## In4Al2As5P (space group P1, #1)
PBEsol+D3 results
remark: doubtful: it includes the strain energy of another functional's geometry
energy of mixing ΔE_mix (reference states: In6As5P and Al6As5P, both in space group Cm): -0.292 meV atom⁻¹